Computed values

triclinic Sc<sub>4</sub>Cr<sub>2</sub>MnReC<sub>2</sub>Si<sub>4</sub> (space group P1, triclinic) | PBEsol | ρ: 5.544 g/cm^3 | mean nearest-neighbor separation: 2.135 angstrom | unit cell dimension a: 5.455 angstrom | unit-cell parameter b: 5.878 angstrom | unit-cell edge length c: 7.060 angstrom | ⟨d<sub>NN</sub>⟩ for Mn: 1.827 angstrom
NaAlP<sub>2</sub>Se<sub>6</sub>, As on the P site (As<sub>P</sub>) in a sheet, As doping level: 7.14% | PBEsol | theoretical largest energy gap near the Fermi level: 1.999 eV | theoretical highest occupied to lowest unoccupied eigenvalue gap: 1.999 eV
trigonal Y<sub>3</sub>Au<sub>2</sub>Al<sub>3</sub> (space group P31m, trigonal) | HSE12s | density of states N(E) averaged over approximately E<sub>F</sub> ± 0.4 eV: 0.514 states/eV per atom
monoclinic PdTaF<sub>6</sub> (space group C2/m, monoclinic), 2D sheet, 1 ML | LDA | E<sub>vac</sub> − E<sub>F</sub>: 6.62 eV
Al5As3Sb2 (space group R3m) | PBEsol (remark: without LO-TO splitting) | top zone-centre optical mode: 371 cm⁻¹
monoclinic Ag<sub>8</sub>Hg<sub>4</sub>Sn<sub>4</sub>S<sub>11</sub>ClSe<sub>4</sub> (space group Cm, monoclinic) | PBEsol | theoretical highest occupied to lowest unoccupied eigenvalue gap: 0.000 eV
B2 ruthenium monosilicide, Na on the Si site (Na<sub>Si</sub>), 1-in-16 replacement | optB88-vdW (remark: doubtful) | density of states N(E) averaged over approximately E<sub>F</sub> ± 0.4 eV: 0.241 states/eV per atom
rhombohedral ScInTe<sub>2</sub> (space group R3m, rhombohedral), Bi on the Te site (Bi<sub>Te</sub>) (site 1 of 2), 1-in-14 replacement | PBEsol | density of states N(E) averaged over approximately E<sub>F</sub> ± 0.4 eV: 0.189 states/eV per atom
MoVSe4 (space group Pm), sheet, 2 layers | r2SCAN+D3(BJ) | density of states N(E) averaged over approximately E<sub>F</sub> ± 0.2 eV: 0.596 states/eV per atom
monoclinic In<sub>3</sub>AlSb<sub>3</sub>As (space group Pm, monoclinic) | r2SCAN | mean interatomic distance between antimony and its 4 nearest neighbouring atoms: 2.783 angstrom | mean interatomic distance between arsenic and its 4 nearest neighbouring atoms: 2.660 angstrom
cubic MoRh<sub>7</sub> (space group Fm-3m, cubic) | vdW-DF-cx | density of states N(E) averaged over approximately E<sub>F</sub> ± 0.4 eV: 1.166 states/eV per atom
trigonal ScTi<sub>15</sub>In<sub>4</sub>C<sub>8</sub>P<sub>4</sub> (space group P3m1, trigonal) | r2SCAN | density of states N(E) averaged over approximately E<sub>F</sub> ± 0.4 eV: 0.468 states/eV per atom